First-principles data

Ge on Ga's site next to Li on Ga's site in wurtzite GaN [P63mc] (charge 0, spin 1/2, about Cs symmetry, nucleus: Li with 3 N at 1.95 to 2.01 Å, part of the defect, 2.43 Å from the atom with the most spin) was studied in PBEsol on HSE06 geometries, where its isotropic ⁷Li hyperfine coupling a equals -3.17 MHz, its axial ⁷Li hyperfine coupling b (A∥ = a + 2b) equals 1.64 MHz, its quadrupole coupling eQVzz/h of ⁷Li equals -0.31 MHz and its net spin on the atom (in its Voronoi cell) equals 0.018 electrons.

Within HSE06 hybrid DFT, Mg on Si's site next to interstitial Li in α-quartz SiO2 [P3221] (charge +1, spin 1, about C2 symmetry, nucleus: Li with 4 O at 1.89 to 2.04 Å and 1 Mg at 2.58 Å, part of the defect, 4.06 Å from the atom with the most spin) (remark: the ground state is unsure) is found to have an isotropic ⁷Li hyperfine coupling a of -0.17 MHz, an axial ⁷Li hyperfine coupling b (A∥ = a + 2b) of 0.31 MHz, a quadrupole coupling eQVzz/h of ⁷Li of -0.15 MHz and a net spin on the atom (in its Voronoi cell) of 0.000 electrons.